Computed values

| formula | symmetry | method | result |
|---|---|---|---|
| HfV2F8 | C2/m, monoclinic | r2SCAN+U | n-type DOS effective mass 3.9 m0; effective density of states at the conduction band edge at 300 K 1.9e+20 per cm³; gap to the next-higher conduction band in the same spin channel 0.41 eV; hole eff. mass 7.3 m0; density of states effective mass of holes 16 m0; 300 K effective density of valence-band states N_V 1.5e+21 per cm³ |
| Sr(OH)At | Pnma, orthorhombic | DFT-r2SCAN | atomic volume 24 Å³ per atom |
| Cs3VBr6 | R-3c, rhombohedral | r2SCAN+U+rVV10 | effective electron mass in the c direction 15 m0 |
| C32H16GeI2N8 | P-1, triclinic | r2SCAN+SOC | SOC-corrected r2SCAN band gap 1.17 eV |
| Mg6RhIn2 | P-62m, hexagonal | DFT-r2SCAN | interband part of Im ε(ω) at a photon energy of 0.5 eV 97; interband part of Im ε(ω) at a photon energy of 0.75 eV 70; interband part of Im ε(ω) at a photon energy of 1 eV 46; interband part of Im ε(ω) at a photon energy of 1.25 eV 25; interband part of Im ε(ω) at a photon energy of 1.5 eV 31; interband part of Im ε(ω) at a photon energy of 2 eV 23 |
| Ce2CoTiS5 | Cmc21, orthorhombic | DFT-r2SCAN | n-type DOS effective mass 3.5 m0; effective density of states at the conduction band edge at 300 K 1.6e+20 per cm³; gap to the next-higher conduction band in the same spin channel 0.00 eV; separation between E_c↑ and E_c↓ 0.17 eV; hole eff. mass 1.5 m0; density of states effective mass of holes 1.1 m0 |
| TaNb4Zn | P4/mmm, tetragonal | DFT-r2SCAN | Ta 5d orbital occupancy per atom 3.9; tantalum 5d band centre (filled states only, Fermi level at zero) -1.73 eV; Nb 4d orbital occupancy per atom 4.4; niobium 4d band centre (filled states only, Fermi level at zero) -1.71 eV; Zn 3d orbital occupancy per atom 9.9; zinc 3d band centre (filled states only, Fermi level at zero) -7.12 eV |
| LiYbGaF6 | P-31c, trigonal | DFT-r2SCAN | abs. cross section per particle volume (small sphere in water, 400–700 nm) 0.64 μm²/μm³; abs. cross section per particle volume (small sphere in water, 700–1350 nm) 1.6 μm²/μm³ |
| Ta3Ru2Rh | P4/mmm, tetragonal | DFT-r2SCAN | enthalpy of formation -0.4 eV per atom |
| CuAu3Al2 | Imma, orthorhombic | DFT-r2SCAN | calculated SOC-corrected band gap 0.00 eV |
| SnW2O8 | P2/c | r2SCAN shifted to the HSE06 gap | refractive index along the b axis at 589 nm 2.16; refractive index at 589 nm approximately along c* 2.22; principal refractive index at 589 nm (3° from a) 2.22 |
| Cs2NaTiF6 | C2/m, monoclinic | r2SCAN+U shifted to the HSE06 gap | long-wavelength refractive index 1.52; electronic dielectric constant 2.30; real part of the complex refractive index at 589 nm 1.53; static electronic birefringence 0.003; refractive-index anisotropy at 589 nm 0.003; Abbe value 76 |
| CsAgAc2F8 | P2/m, monoclinic | DFT-r2SCAN | enthalpy of formation -3.6 eV per atom |
| BaRu2Ga9 | P6/mmm | DFT-r2SCAN | density of states at the Fermi level 0.34 per eV per atom |
| Fe3GaAs | P-6m2, hexagonal | DFT-r2SCAN | interband part of Im ε(ω) at a photon energy of 3 eV 11; interband part of Im ε(ω) at a photon energy of 5 eV 8.7 |
| Ti4CoSb2 | I4/mcm, tetragonal | DFT-r2SCAN | d_NN(Co–Co) 2.42 Å; Ti–Co nearest-neighbor distance 2.52 Å; Ti–Sb nearest-neighbor distance 2.83 Å |